Simulation summary

formula; space group; system; theory; result; expt.
HfWSi (hafnium tungsten silicide); Pnma; K incorporated on the Hf sublattice (KHf), 1 out of 8; r²SCAN; "cell parameter a 6.980 angstrom; unit-cell parameter b 3.525 angstrom; lattice parameter c 8.207 angstrom; average nearest-neighbor distance at the 9-coordinate dopant site 2.952 angstrom; ΔV/V (per-atom volumes) 2.370 %"; -
intermetallic LaAg8Cu4; C2/m; -; r²SCAN; "cell parameter a 10.56 angstrom; unit-cell parameter b 9.214 angstrom; lattice parameter c 5.179 angstrom"; -
cubic pyrochlore calcium pyrotantalate; -; Sb incorporated on the Ca sublattice (SbCa), 1 out of 8; r²SCAN; "cell parameter a 10.45 angstrom; average nearest-neighbor distance at the 2-coordinate dopant site 2.198 angstrom; ΔV/V (per-atom volumes) 0.583 %"; -
Ni9Sn2Sb (nickel tin antimonide); P4/mmm; Pt incorporated on the Ni sublattice (PtNi) (site 4 of 4), 1 out of 36; r²SCAN; "cell parameter a 3.698 angstrom; lattice parameter c 11.12 angstrom; average nearest-neighbor distance at the 12-coordinate dopant site 2.668 angstrom; ΔV/V (per-atom volumes) 1.005 %"; -
WC-type niobium(III) nitride; P-6m2; Mo incorporated on the Nb sublattice (MoNb), 25% Mo-doped; r²SCAN; "cell parameter a 2.935 angstrom; lattice parameter c 2.855 angstrom; average nearest-neighbor distance at the 6-coordinate dopant site 2.211 angstrom; ΔV/V (per-atom volumes) -1.959 %"; -
KTlAu2I4 (potassium thallium gold iodide); I222; -; HSE06; "cell parameter a 8.557 angstrom; unit-cell parameter b 8.646 angstrom; lattice parameter c 9.077 angstrom; density 5.663 g/cm³; mean nearest-neighbour distance 2.829 angstrom; average nearest-neighbor distance around Tl (CN = 14) 4.144 angstrom"; -
wurtzite-derived Mg2SbN3; Cmc21; -; HSE06; "cell parameter a 10.25 angstrom; unit-cell parameter b 5.890 angstrom; lattice parameter c 5.337 angstrom; density 4.379 g/cm³; mean nearest-neighbour distance 1.999 angstrom; shortest interatomic distance 1.942 angstrom"; -
AlB2N3; P63/mcm; -; r²SCAN+rVV10; "cell parameter a 4.673 angstrom; lattice parameter c 6.967 angstrom; density 2.284 g/cm³; mean nearest-neighbour distance 1.513 angstrom; average spacing between adjacent layers 3.484 angstrom"; -
cubic perovskite BaMoO3; Pm-3m; -; r²SCAN; cell parameter a 4.038 angstrom; a = 4.04 Å (perovskite type)
Sn2OFBr; C2/m; Bi incorporated on the Sn sublattice (BiSn), 1 out of 12; PBEsol; "cell parameter a 5.660 angstrom; unit-cell parameter b 12.22 angstrom; lattice parameter c 5.698 angstrom; average nearest-neighbor distance at the 4-coordinate dopant site 2.386 angstrom; ΔV/V (per-atom volumes) -0.211 %"; -
intermetallic SrMg5Y4; P4/mmm; La incorporated on the Y sublattice (LaY) (next to 8 Mg and 6 Y), 1 out of 16; r²SCAN; "cell parameter a 3.880 angstrom; lattice parameter c 19.63 angstrom; average nearest-neighbor distance at the 14-coordinate dopant site 3.583 angstrom; ΔV/V (per-atom volumes) 0.614 %"; -
orthorhombic CZGeS; -; Ga incorporated on the Zn sublattice (GaZn), 25% Ga-doped; r²SCAN; "cell parameter a 7.512 angstrom; unit-cell parameter b 6.474 angstrom; lattice parameter c 6.164 angstrom; average nearest-neighbor distance at the 4-coordinate dopant site 2.304 angstrom; ΔV/V (per-atom volumes) 1.115 %"; -